Compound; Space group; Method; Atomic volume [A^3/atom]
RhPm2Si3; P6/mmm, No. 191; r2SCAN; 20.3